crystal  symmetry  case  method  density of states within about 0.2 eV of the Fermi level [states/eV per atom]  energy relative to the unstrained cell [meV/atom]  mean in-plane stress, positive in tension [GPa]
Ti₂ZnGe₃  Amm2, No. 38  +2% (100) biaxial strain  r2SCAN meta-GGA  0.471  7.583  3.664